Simulation summary

crystal & symmetry & method & remark & result \\
\hline
bunsenite (nickelous oxide) & - & PBEsol & in its own antiferromagnetic order & net spin moment 0.00 μB/atom \\
bismuth zinc oxyborate & Pba2 & AM05 & - & single-crystal elastic constant C33 167 GPa; single-crystal elastic constant C44 53.7 GPa; single-crystal elastic constant C66 46.1 GPa \\